Calculated properties

* Li3As (P63/mmc), on the lattice of Li3Sb: LDA modulus of rigidity (Hill average) 16.66 GPa, Young's modulus (Voigt–Reuss–Hill average) 37.63 GPa, C11 41.30 GPa, C12 11.87 GPa, C13 -2.25 GPa